First-principles data

Calculations on a film with its surfaces parallel to the (10-10) planes of BaGa₅ (~8 Å thick, outermost Ga replaced by Al) with DFT-PBEsol yield a calculated E_gap of 0.00 eV.

Calculations on a neutral Hf vacancy (site 2 of 2) in C₂Hf₄InZn in P-6m2 (periodic cell with 32 atoms) with BEEF-vdW yield a N(E) within ~0.4 eV of EF of 0.468 states/eV per atom.